Computed values

At the LC-ωPBE-D3(BJ)/SMD//B3LYP-D4 with no outer waters level, the solution-phase equilibrium HO2⁻ + [Al(HO2)(H2O)5]²⁺ ⇌ [Al(HO2)2(H2O)4]⁺ + H2O (solvent: water) (ligand, in any protonation state: peroxide) (remark: the same calculation in ωB97M-V/SMD missed its lab check; the method's mean absolute error on like measurements is 8.8 log units) shows a base-10 logarithm of the binding constant K at 25 °C of 16.1.
At the HSE06 on r2SCAN geometries level, Li_i in a-C:H with 36 at.% H (q = +1 e, Fermi level in mid-gap, arithmetic mean over the global-minimum sites of the cells) (remark: not checked against measurements; the glass is a bond-switching model) shows a solution energy referenced to the isolated Li atom of -1.49 eV.
At the PBEsol + dilute-defect thermodynamics level, interstitial Zr in Zr3Al (Pm-3m) (remark: not checked against measurements; a host atom left its site as it relaxed) shows an effective E_f of the defect in stoichiometric material at low T of 4.46 eV.
According to ωB97X-D3(BJ), the gas-phase reaction between SiF4 and SiH2 yielding the insertion product SiH2FSiF3 has a Si···F separation in the product after cleavage of this bond of 3.22 angstrom, a product Mayer bond order for the broken silicon–fluorine bond of 0.00, a Si-Si distance (new bond in the product) of 2.33 Å, a Si-Si Mayer bond order (new bond in the product) of 0.92, a length of the new silicon–fluorine bond in the reaction product of 1.61 angstrom and a product Mayer bond order for the newly created Si–F bond of 1.08.